Computed values

transition-state theory on rev-vdW-DF2//r2SCAN+rVV10 predicts that the reaction Ru(EtCp)2 → C14H17Ru* + H* (by C-H scission; Ru(EtCp)2 = bis(ethylcyclopentadienyl)ruthenium) at a full inhibitor layer of ethanethiol (bound by EtSH → C2H5S* + ½ H2; 6.3 per nm²) on Ru (0001), bare (1.57 nm² slab cell, gas phase at 10 Pa) (remark: not checked against measurements; a higher saddle may lie on the way; an unconfirmed saddle; assumes that the H is carried off; with estimated vibrations) has a log10 of the net rate per site in s⁻¹, ignoring competing reactions (150 °C) of -27.0, a log10 of the net rate per site in s⁻¹, ignoring competing reactions (250 °C) of -22.2 and a log10 of the net rate per site in s⁻¹, ignoring competing reactions (350 °C) of -18.8.
RPBE//r2SCAN+rVV10 predicts that the reaction Sn(CH3)2* + F* + CH4(g) → Sn(CH3)3* + HF(g) at a top Sn atom (originally bonded to 6 F) on (001) SnF4 surface (1.65 nm² supercell) (remark: not checked against measurements; a state may be metastable) has a reaction energy of the ligand's uptake of -0.03 eV.
r2SCAN molecular dynamics predicts that one impact of a neutral 25 eV Ar atom on fluorinated m-HfO2(-111) (18.3 F/nm²) (normal incidence, impact parameters 1.14 Å to F (1.0 Å above the surface) and 1.30 Å to Hf (0.5 Å below), slab at 0 K, depth measured from the topmost host atom, positive inward) (remark: one trajectory, not a mean) has a kinetic energy of the slab (at 212.1 fs) of 8.70 eV.
ωB97M-V/SMD//B3LYP-D4 gives the second transition state in the aqueous cleavage of the B-N bond of B(NH2)(OH)-NHB(NH2)2 (a cluster model of boron nitride) by F⁻ (3 further explicit waters, etchant at 1 mol/L, associative path; at this point: H transfer) a B-N Wiberg bond order (bond to the leaving group) of 0.69, an intrinsic atomic orbital charge on the central B of 0.87 e and an intrinsic atomic orbital charge on the leaving N of -0.82 e.
transition-state theory on RPBE//r2SCAN+rVV10 gives the reaction SnH4(g) + H* → SnH3* + H2(g) (exchange with a surface group; the two bonds swap partners) at a surface Ge atom next to Ge on H/Si(001)-(2×1) (2.36 nm² supercell) (remark: not checked against measurements) a log10 of the rate of crossing the barrier in s⁻¹ (from the gas at 1 Torr, per free site, 400 °C) of -11.7, a log10 of the rate of crossing the barrier in s⁻¹ (from the gas at 1 Torr, per free site, 600 °C) of -8.2, a log10 of the rate of crossing the barrier in s⁻¹ (from the gas at 1 Torr, per free site, 800 °C) of -6.0 and a log10 of the rate of crossing the barrier in s⁻¹ (from the gas at 1 Torr, per free site, 1000 °C) of -4.5.
PBEsol ΔSCF on r2SCAN+rVV10 geometries gives a C atom (bonded to 3 C) of intact adsorbed Ru(EtCp)2 on bare (110)-oriented tungsten surface (areal coverage of 0.88 per square nanometer) (remark: its lab check passed, but had no case like this; partly dissociated, with a bond stretched by over 18%) a core-level C 1s binding energy (from the Fermi level, calibrated to one measured line) of 284.02 eV.
PBEsol gives m-phase Hf0.5Zr0.5O2 (P21/c) containing gallium at 6.25% and tantalum at 6.25% of all cations (unstressed, disorder represented by a single Hf14Zr14Ga2Ta2O64 quasirandom cell) (remark: not checked against measurements) a mean optical permittivity of 5.17.
ωB97M-V//ωB97X-D3(BJ) predicts that gaseous SiMe3Cl (name: chlorotrimethylsilane) has a C 2p share of the orbital emptied by vertical ionization of 44 %, a Cl 3p share of the orbital emptied by vertical ionization of 40 %, a Si 3p share of the orbital emptied by vertical ionization of 6 %, a H 1s share of the orbital emptied by vertical ionization of 5 % and a root-mean-square radius of the orbital emptied by vertical ionization of 2.0 Å.
a collision-limit estimate on ωB97M(2)//PBE0-D3(BJ) gives the gas-phase reaction Sn(NMe2)4 → Sn(NMe2)3 + NMe2 (remark: not checked against measurements) a log10 of an upper bound on the high-pressure rate constant in s⁻¹ (200 °C) of -6.3, a log10 of an upper bound on the high-pressure rate constant in s⁻¹ (300 °C) of -1.6 and a log10 of an upper bound on the high-pressure rate constant in s⁻¹ (400 °C) of 1.7.
r2SCAN with half a core hole predicts that an O atom (neighbours In at 2.15 Å (which has 6 O), In at 2.19 Å (6 O), In at 2.36 Å (6 O), Zn at 2.39 Å (5 O)) in amorphous In-Ga-Zn oxide (In:Ga:Zn = 1:1:4) (defect-free, quenched sample 4, 1 eV broadening, energy scale calibrated to ZnO's measured peak) (remark: such values missed their lab check; a learned potential made the glass) has an onset of the O K-edge absorption (where the cross-section reaches 0.25 Mb) of 531.08 eV, a centroid of the O K-edge absorption (over 528 to 548 eV) of 537.53 eV, a peak energy of the O K-edge absorption (1st of 2 peaks) of 532.9 eV and a peak energy of the O K-edge absorption (2nd of 2 peaks) of 536.5 eV.
r2SCAN+rVV10 predicts that the reaction Si-F + HF → Si-F + HF of one molecule with one Si-F bond in fluorinated silicate glass (SiOF) containing 7 at.% F (Si36F8O68 cell) (attack at Si bearing 1 F and 3 O, leaving F attached to 1 Si, one 1.59 Å bond chosen as representative) (remark: this method missed its lab check on reaction energies; the glass is a bond-switching model; an exchange, so it measures only a rearrangement of the glass) has a reaction energy (from the free gas and the empty glass, with the by-product removed to the gas, negative if favourable) of 0.00 eV.
r2SCAN+rVV10 gives the reaction H2 → H* + H* (opening one of the surface's Si-Si bonds) on H-passivated Si(100)-2×1 with each dimer atom bonded to one H (surface cell area 1.18 nm²) (remark: this method missed its lab check on barriers) an activation barrier (from the adsorbed state) of 2.54 eV and a transition-state energy (relative to the separated reactants) of 2.50 eV.
rev-vdW-DF2//r2SCAN+rVV10 predicts that the reaction MoCl5 → MoCl4* + Cl* at a full inhibitor layer of (dimethylamino)trimethylsilane (bound by SiMe3(NMe2) → SiC3H9* + C2H6N*; 0.7 per nm²) on SiO2 (amorphous, dried, strained exposed Si, 1.4 free OH/nm²) (surface cell area 1.45 nm²) (remark: not checked against measurements; one patch of a glass that a learned potential made; the slab has a lower form) has a transition-state energy (relative to the separated reactants) of 0.23 eV, an activation barrier (from the adsorbed state) of 1.06 eV and a reaction energy (from the separated reactants to the adsorbed products) of -1.05 eV.
r2SCAN predicts that AlN (wurtzite), Gd content 33.3% of cation sites ((0001) film, 0% biaxial strain, one Al32Gd16N48 SQS, single-domain) (remark: not checked against measurements) has an elastic constant C11 of 245 GPa, an elastic constant C12 of 124 GPa, an elastic constant C13 of 116 GPa, an elastic constant C33 of 238 GPa and an elastic constant C44 of 68 GPa.
LAK on r2SCAN geometries gives a Ga atom (bonded to 4 O; 3.80 Å from the defect) at an O vacancy (charge +2; the missing O was bonded to 4 Ga; nearest metals Ga at 2.1 Å, Ga at 2.2 Å, Ga at 2.3 Å, Ga at 2.4 Å and Ga at 3.3 Å) in amorphous Ga2O3 (remark: such values missed their lab check; a learned potential made the glass) a quadrupole coupling C_Q of ⁷¹Ga of 23.8 MHz.
ωB97M-V without VV10//ωB97X-D3(BJ) gives gaseous HfCl3(OiPr) (name: trichloro(isopropoxo)hafnium) (remark: not checked against measurements) a mean static electronic polarizability of 18.2 Å³.